We ran DFT (PBEsol) on IrPtGe<sub>2</sub> in Pmn2<sub>1</sub> (pressure: 9 GPa) and found that its density of states within about 0.2 eV of the Fermi level is 0.143 states/eV per atom.
We ran DFT (PBE) on rock-salt CdTe in Fm-3m and found that its density of states within about 0.2 eV of the Fermi level is 0.422 states/eV per atom and its mean Fermi velocity is 5.301 10⁵ m/s.
When Hf<sub>2</sub>ZrTi<sub>2</sub>N<sub>5</sub> in R-3m (uniaxially strained by -1.5% along [0001]) is calculated with DFT (PBE), the density of states within about 0.2 eV of the Fermi level is 0.387 states/eV per atom, the energy relative to the unstrained cell is 2.686 meV/atom and the uniaxial stress, positive in tension is -5.055 GPa.
We ran r2SCAN meta-GGA on NbNi<sub>3</sub> in Pm-3m (pressure: 7.5 GPa) and found that its density of states within about 0.2 eV of the Fermi level is 1.355 states/eV per atom, its mean Fermi velocity is 1.762 10⁵ m/s, its spin polarisation near the Fermi level is 63.35 % and its largest spin moment on one atom is 0.416 μB.
When WMo3N2 in Imm2 (+3% biaxial strain in the (001) plane) is calculated with WC, the density of states within about 0.2 eV of the Fermi level is 0.642 states/eV per atom.
We ran DFT (PBE) on PtAgCu2 in R-3m (+0.8% uniaxial strain along [0001]) and found that its density of states within about 0.2 eV of the Fermi level is 0.372 states/eV per atom and its uniaxial stress, positive in tension is 1.440 GPa.
When beryllium in P6<sub>3</sub>/mmc is calculated with DFT (PBEsol), the density of states within about 0.2 eV of the Fermi level is 0.068 states/eV per atom.
We ran DFT (PBE) on NaLiMn<sub>2</sub>S<sub>4</sub> in Pmm2 (+1% biaxial strain parallel to (001), zero out-of-plane strain) (remark: not the ground state) and found that its density of states within about 0.2 eV of the Fermi level is 0.422 states/eV per atom, its spin polarisation near the Fermi level is 78.75 %, its largest spin moment on one atom is 3.761 μB, its energy relative to the unstrained cell is 0.660 meV/atom and its mean in-plane stress, positive in tension is 1.040 GPa.
We ran DFT (PBEsol) on CoFe in Cmmm (pressure: 6 GPa) and found that its density of states within about 0.2 eV of the Fermi level is 0.920 states/eV per atom, its mean Fermi velocity is 3.580 10⁵ m/s, its spin polarisation near the Fermi level is -57.70 % and its largest spin moment on one atom is 2.503 μB. Measurements on Fe0.5Co0.5 (alloy) at ambient pressure find an ordered moment of 2.9 μB (for Fe, neutron diffraction).
We ran WC on PdAg<sub>2</sub>ZnAl<sub>4</sub> in Amm2 (+1.6% biaxial strain parallel to (010), zero out-of-plane strain) and found that its density of states within about 0.2 eV of the Fermi level is 0.265 states/eV per atom and its mean in-plane stress, positive in tension is 3.748 GPa.
We ran DFT-LDA on LaAu in Cmcm ([100], [001] shear strain component = +6.75%) and found that its density of states within about 0.2 eV of the Fermi level is 0.760 states/eV per atom and its mean Fermi velocity is 4.353 10⁵ m/s.
When Rb<sub>2</sub>AuGaH<sub>6</sub> in Fm-3m is calculated with DFT (PBE), the density of states within about 0.2 eV of the Fermi level is 0.146 states/eV per atom.